HSE gives tetragonal TaZnPtNi (space group I4̄m2, #119) a theoretical band gap of 0.00 eV. SevenNet-0 (machine-learned potential) gives hexagonal TaRu₃Co₂ (space group P6̄m2, #187) a lowest optical phonon at the zone centre (negative if imaginary) of 32.88 cm⁻¹. HSE predicts that tetragonal CaScTiPt₂ (space group I4̄m2, #119) has a theoretical band gap of 0.00 eV. GGA-PBEsol gives cubic CaLaCd₂ (space group Fm3̄m, #225) a phonon-limited resistivity at 300 K of 30.2 μΩ cm. r²SCAN predicts that trigonal Ga₂Al₂P₃As (space group P3m1, #156) has a lattice constant a of 3.891 Å, a lattice constant c of 12.82 Å, a density of 3.570 g/cm³ and a mean distance to the nearest neighbour of 2.380 Å. GGA-PBEsol gives hexagonal La₂InN (space group P6₃/mmc, #194) a volume of 24.5 Å³/atom. TPSS predicts that B1 InSe (biaxially strained by +1.5% in the (001) plane) (remark: doubtful: the k-mesh, or the interpolation on it, may be too coarse) has an energy relative to the unstrained cell of 2.811 meV/atom and a mean in-plane stress, positive in tension of 0.799 GPa. GGA-PBEsol gives RaPbSO6 (space group P312) an energy of formation of -1.38 eV/atom. DFT-LDA gives GeSi7 (space group Pmm2) a volume of 20.0 Å³/atom. HSE gives Bi2Ti4O11 (space group C2/m) (-0.5% uniaxial strain along [010]) a theoretical smallest direct gap of 4.046 eV, an energy relative to the unstrained cell of 0.234 meV/atom and a uniaxial stress, positive in tension of -1.245 GPa. GGA-PBEsol predicts that tetragonal InAl₂P₂As (space group I4̄m2, #119) has an elastic constant C13 of 57.75 GPa, an elastic constant C33 of 108.4 GPa, an elastic constant C44 of 50.60 GPa, a Poisson's ratio (Hill average) of 0.280, a Vickers hardness (empirical estimate) of 5.867 GPa and a longitudinal speed of sound in a polycrystal of 5.847 km/s. r2SCAN+SOC predicts that LuInGa2N4 (space group P3m1) has a theoretical band gap of 1.28 eV.